Compound	Symmetry	Theory	Result
monoclinic Li₅AlS₄	No. 11	r²SCAN	mean atoms-in-molecules (AIM) charge on Li 0.89 e; mean atoms-in-molecules (AIM) charge on Al 2.35 e; mean atoms-in-molecules (AIM) charge on S -1.70 e
KCo(SeO4)2	C2/m	r²SCAN+U	density-of-states mass of conduction electrons 9.7 m_e; conduction-band effective DOS at 300 K 7.6e+20 per cm³; energy offset of the next same-spin conduction band 0.08 eV; m_h 6.1 m_e; hole density-of-states effective mass 8.3 m_e; effective density of states in the valence band at 300 K 6e+20 per cm³
hexagonal SrPd₃In₂	No. 191	r²SCAN	number of 4d electrons per palladium atom in filled states 9.4; mean energy of the filled palladium 4d states measured from the Fermi level -2.98 eV; number of 5s electrons per indium atom in filled states 1.2; mean energy of the filled indium 5s states measured from the Fermi level -6.05 eV; number of 5p electrons per indium atom in filled states 2.2; mean energy of the filled indium 5p states measured from the Fermi level -2.91 eV
tetragonal NaFeF₆	No. 102	r²SCAN+U	ab-plane effective electron mass 7.5 m_e
rhombohedral K₂As	No. 166	r²SCAN+rVV10	electron effective mass 0.27 m_e
Rh6In3Sn2B2	P-62m	r²SCAN	free-carrier plasma frequency 3.46 eV; rms Fermi velocity ⟨v_F²⟩^(1/2) 5.17 ×10⁵ m/s; resistivity–mean free path product (ρλ) 22.4 ×10⁻¹⁶ Ω m²; minimum plasma energy ħω_p 3.09 eV; ħω_p (max) 4.10 eV; resistivity–mean free path product along the best axis 15.1 ×10⁻¹⁶ Ω m²
monoclinic Fe₂OsBr₈	No. 12	r²SCAN+U+rVV10	number of 3d electrons per iron atom in filled states 6.2; mean energy of the filled iron 3d states measured from the valence band edge -3.89 eV; number of 5d electrons per osmium atom in filled states 6.3; mean energy of the filled osmium 5d states measured from the valence band edge -2.98 eV; number of 4p electrons per bromine atom in filled states 5.4; mean energy of the filled bromine 4p states measured from the valence band edge -2.55 eV
tetragonal La₂FePtN	No. 123	r²SCAN	Im ε_inter at ħω = 0.5 eV 30; Im ε_inter at ħω = 0.75 eV 27; Im ε_inter at ħω = 1 eV 22; Im ε_inter at ħω = 1.25 eV 18; Im ε_inter at ħω = 1.5 eV 14; Im ε_inter at ħω = 2 eV 14
BaCaMg2Pd	P4/mmm	r²SCAN	μ_Ba 0.19 μ_B; μ_Pd 0.07 μ_B
monoclinic Hf₃Te₄	No. 12	r²SCAN+rVV10	reflectance at a wavelength of 450 nm 35 %; reflectance at a wavelength of 550 nm 32 %; reflectance at a wavelength of 633 nm 28 %; reflectance at a wavelength of 650 nm 29 %
rhombohedral ZrAu₄Ga₂	No. 166	r²SCAN	Zr 4d PDOS at E_F (states/eV/Zr atom) 1.40; Au 5d PDOS at E_F (states/eV/Au atom) 0.14; Ga 4s PDOS at E_F (states/eV/Ga atom) 0.048; Ga 4p PDOS at E_F (states/eV/Ga atom) 0.49
Y2Rh3AuGe4	P-4m2	r²SCAN	Y 4d PDOS at E_F (states/eV/Y atom) 0.63; Rh 4d PDOS at E_F (states/eV/Rh atom) 0.63; Au 5d PDOS at E_F (states/eV/Au atom) 0.25; Ge 4s PDOS at E_F (states/eV/Ge atom) 0.024; Ge 4p PDOS at E_F (states/eV/Ge atom) 0.36
RbCu2ICl2	P21/m	HSE	calculated bandgap 3.53 eV
BaMg3Pt2	C2/m	r²SCAN	width of the energy range where the principal components of Re ε differ in sign 0.00 eV; interband ε_2 averaged over 800–2500 nm 44
Pa2NpO6	P-3m1	r²SCAN+U	Pa 6d PDOS at E_F (states/eV/Pa atom) 0.041; Pa 5f PDOS at E_F (states/eV/Pa atom) 1.24; Np 6d PDOS at E_F (states/eV/Np atom) 0.030; Np 5f PDOS at E_F (states/eV/Np atom) 0.072; O 2p PDOS at E_F (states/eV/O atom) 0.017
monoclinic K₂Na₃LiI₆	No. 12	r²SCAN+rVV10	mean atomic volume 35.2 A^3/atom